Crystal, Space group, Case, Functional, Remark, Result
alpha-quartz silica, P3221, "complex formed by nitrogen at the oxygen position and germanium at the silicon position, charge 0, C1 symmetry, local vibrational mode: the only one, an asymmetric Si-N-Ge stretch, in a phonon gap", r²SCAN, "its lab check passed, but had no case like this", harmonic wavenumber 977 cm^-1; harmonic vibrational frequency with the defect's ¹⁴N replaced by ¹⁵N 953 cm^-1; harmonic vibrational frequency with silicon-30 substituted for silicon-28 at a site 1.72 Å from the defect's nitrogen atom 971 cm^-1
clean Si(111)-2×2 with adatoms, -, "band of the Si-Si stretch of SiH3 bonded to Si (mixed with the motion of the slab's own bonds; one mode per cell) at the reacting site after the step SiH4(g) → SiH3* + H* (at an adatom and the nearest rest atom (bare Si and bare Si)), 1.5 nm² cell", rev-vdW-DF2, the product may have lower forms, harmonic wavenumber 443 cm^-1
β-Si3N4(0001) with 6.0 NH2 and 6.0 NH per nm², -, "band of the antisymmetric deformation of CH3 bonded to N (4 modes per cell) at the reacting site after the step N-H* + SiMe2(NMe2)2 → N-SiMe2(NMe2)* + HNMe2, 1.5 nm² cell", r2SCAN+rVV10, such values missed their lab check in r2SCAN+rVV10; the product may have lower forms, mean harmonic wavenumber weighted by IR intensity 1487 cm^-1; harmonic wavenumber ν̃ of the deuterated analogue (D instead of H) 1069 cm^-1